First-principles data

Si(100)-(2×1):Cl with one Cl per dimer atom, etch step (*O)(*Si)(*SiCl)SiCl + Cl2(g) → (*Si)(*SiCl)SiCl2 + *OCl (Cl2 breaking the Si-O back bond; O inserted in one of its back bonds), 1.18 nm² cell
functional: rev-vdW-DF2//r2SCAN+rVV10
remark: not checked against measurements
ΔE<sub>rxn</sub> from isolated reactants to product: 1.67 eV

α-Al<sub>2</sub>O<sub>3</sub> (R-3c), Ca interstitial migration, path: the lowest for long-range travel, charge +2
functional: r2SCAN
remark: a rival form or path lies close; not checked against measurements
migration barrier at a hydrostatic volumetric strain of -1.5%: 3.549 eV
migration barrier at a hydrostatic volumetric strain of +1.5%: 3.210 eV
E<sub>m</sub> at -2% biaxial (001) in-plane strain: 2.734 eV
E<sub>m</sub> at +2% biaxial (001) in-plane strain: 3.904 eV
E<sub>m</sub> under [100] uniaxial stress at -1% strain (most favourable orientation): 3.285 eV
E<sub>m</sub> under [100] uniaxial stress at +1% strain (most favourable orientation): 3.492 eV

a free-standing (110) film of 6 cation layers cut from tetragonal (P42/nmc) ZrO2, indexed on a 3.6 × 3.6 × 5.2 Å cell, with 2 NH3 taken up on each face per 26 Å² cell
functional: one-shot HSE06 on r2SCAN+rVV10 orbitals and geometries
remark: not checked against measurements; it may have no barrier to the lower form; only metastable
E<sub>surf</sub> (mean of both faces, relative to the crystal and free NH3 at 0 K): 1.0 J/m^2
E − E<sub>ref</sub> (ref.: bulk monoclinic P21/c with isolated NH<sub>3</sub> at 0 K): 367.0 meV per cation
reaction energy per NH<sub>3</sub> taken up by the bare film (negative if exothermic): -0.662 eV

the reaction CCHC(C)CHCCHC* → CHCCHC(C)CHC* + C* on Ru(10-11)
functional: RPBE//rev-vdW-DF2
intrinsic activation energy of the surface step, from the adsorbed reactant: 1.26 eV

YSi (Cmcm), random distribution of silicon vacancies, 6.2 per 100 lattice sites, or 12% of the Si sites
functional: PBEsol
typical Si–Si nearest-neighbor distance: 2.48 Å
typical separation of Si from its nearest Y neighbour: 2.91 Å
typical Y–Y nearest-neighbor distance: 3.51 Å

single W atom on freestanding h-BN monolayer with a 21.8° tilt grain boundary of pentagon-heptagon (5-7) pairs containing N-N bonds
functional: HSE06+rVV10 on r2SCAN+rVV10 geometries
remark: not checked against measurements; the highest hop lies on one face, not in the crossing; assumes that the spin changes freely
E<sub>b</sub> for penetration through the sheet, from the most stable site: 3.27 eV

amorphous 2:1:2 indium-gallium-zinc oxide, O atom (of a hydroxyl; neighbours Zn at 2.11 Å (which has 4 O), In at 2.28 Å (5 O), In at 2.48 Å (5 O); H at 0.982 Å; 0.98 Å from the defect) at interstitial H (charge +1; as a hydroxyl; nearest metals In at 2.5 Å, Zn at 2.7 Å, In at 2.8 Å, Ga at 2.9 Å and In at 3.1 Å), 1 eV broadening, energy scale calibrated to ZnO's measured peak
functional: r2SCAN with half a core hole
remark: such values missed their lab check; a learned potential made the glass
O K-edge NEXAFS peak position (5th of 5): 546.6 eV

HF<sub>2</sub>⁻-induced Si–Si bond breaking in water at Si(OH)-Si underneath the dimer of the H-passivated Si9 cage mimicking Si(100), 3 further explicit waters, etchant at 1 mol/L, associative path
functional: LC-ωPBE-D3(BJ)/SMD//B3LYP-D4
remark: this method missed its lab check
Gibbs free energy of activation ΔG‡ at 25 °C for the greatest climb from the reactants or any previously reached minimum: 81.5 kJ mol⁻¹
log10(k<sub>Eyring</sub>/s⁻¹) per bond at 25 °C with 1 mol/L etchant: -1.5